First-principles data

low-density a-InGaZnO4 (ρ = 4.75 g/cm³), O atom (of those within 4 Å) whose 1s level changes most at an O vacancy (charge +2) by HSE06 ΔSCF on r²SCAN geometries (remark: not checked against measurements; a learned potential made the glass; without the cell's charged background, about 0.2 eV higher per unit of positive charge; some sites aren't minima in HSE06; some sites include a lasting rearrangement of the glass) → chemical shift of the O 1s binding energy with respect to its average in the defect-free film, averaged over the 4 O atoms bound to 1 In and 2 Ga 0.95 eV, site-averaged O 1s CLS in 1 In + 1 Ga + 1 Zn coordination (5 sites, site BE minus mean O BE in the defect-free film) 0.59 eV